Simulation summary

At the GGA-PBE level, trigonal Sc2GaN3 (P-3m1, #164) shows an incompressibility of 200 GPa.

According to PET-OMat-S (machine-learned potential), orthorhombic Mg7PbSe6Te2 (Amm2, #38) has an incompressibility of 39 GPa.